DFT results

* Ga2In2S3Te3 [Cm, no. 8]: LDA (remark: doubtful: the gap is so narrow that the bands may be inverted) directionally averaged hole effective mass (harmonic mean) 0.389 m_0
* Pt3SSe7Ti [Cm, no. 8], Rh incorporated on the Pt sublattice (site 3 of 3), 1/6 substitution: r2SCAN+D3(BJ) theoretical occupied-unoccupied gap 0.000 eV
* delafossite CuO2Y [R-3m, no. 166], S incorporated on the O sublattice, 1/26 substitution: r2SCAN+rVV10 theoretical maximum bandgap in the neighbourhood of the Fermi energy 2.862 eV, theoretical occupied-unoccupied gap 2.862 eV; vs experimental value: undoped CuO2Y (phase not stated): optical gap = 3.5 eV
* GeNiV (001) surface [Pnma, no. 62], film 14.0 angstroms in thickness: PBEsol surface formation energy 2.4 J m⁻²
* Ag3O8PdSc3 [C2/m, no. 12], neutral Ag vacancy (site 2 of 2), supercell of 30 atoms: PBEsol (remark: doubtful) total spin magnetic moment of the cell 0.108 μB, largest local magnetic moment (spin contribution) 0.024 μB
* ScAgHfS4 [Imma]: PET-OMat-S (machine-learned potential) E_f -1.4 eV/atom
* Cd3MgS2Se2 [R3m, no. 160]: AM05 (remark: doubtful: it includes the strain energy of another functional's geometry) E_f -0.8 eV/atom
* B4NiY [I4/mmm, no. 139], neutral Ni vacancy, supercell of 24 atoms: r²SCAN average outward movement of the atoms coordinating the defect site 0.028 Å, largest atomic shift in the host crystal 0.081 Å
* Co5Ni5Y2 [Pmmm, no. 47], Pd incorporated on the Co sublattice (next to 3 Co and 5 Ni), 1/10 substitution: PBEsol lattice parameter a 3.953 Å, cell parameter along the b axis 4.827 Å, lattice parameter c 8.378 Å, ⟨d⟩ from the doped site to its 8 NNs 2.520 Å, atomic volume change ΔΩ/Ω0 1.712 %
* IrRhSnZn (110) surface [F-43m, no. 216], film 6.6 angstroms in thickness: TM DOS near EF (about ±0.2 eV) 0.614 states/eV per atom
* Ti2Sn3SSe9 [P1]: LDA DOS near EF (about ±0.4 eV) 0.401 states/eV per atom
* Pb5S2SeTe2 (010) surface [C2/m, no. 12], film 8.7 angstroms in thickness: HSE06 theoretical electronic band gap 1.7 eV
* AlGa3La [I4mm, no. 107], neutral La-on-Al antisite, supercell of 25 atoms: r2SCAN+SOC DOS near EF (about ±0.4 eV) 0.407 states/eV per atom
* MgHfTi2O7 [C2], neutral Hf-on-Ti antisite, 33-atom cell, from the pure elements: MS-PBEl (remark: doubtful: it includes the strain energy of another functional's geometry) E_form -0.6 eV
* Ta5Mo [P-3m1], (10-10) surface, 8.0 Å film: LDA (remark: doubtful: it includes the strain energy of another functional's geometry) surface formation energy 3.4 J m⁻²
* SrPb2Se3 [Immm]: PBEsol directionally averaged hole effective mass (harmonic mean) 0.231 m_0, polycrystalline shear modulus in the Voigt-Reuss-Hill approximation 27.20 GPa, polycrystalline Young's modulus (Hill) 69.24 GPa, maximum zone-centre phonon frequency ω_max of the modelled cell 156.8 1/cm, isotropic Poisson ratio (VRH) 0.273, aggregate compressional wave velocity VP 3.515 km/s